DFT results

compound; system; theory; mean length of the stretching bonds [Å]
α-cristobalite SiO2(101) with 4.9 single silanols per nm²; band of the Si-O stretch of OH bonded to Si (2 modes per cell) at the reacting site before the step Hf-O-H* + InMe3 → Hf-O-InMe2* + CH4 (earlier: HfCl4 binds at O-H and loses Cl as HCl, then H2O replaces the grafted group's Cl with OH, releasing HCl (three times)), 1.6 nm² cell; DFT-PBEsol; 1.623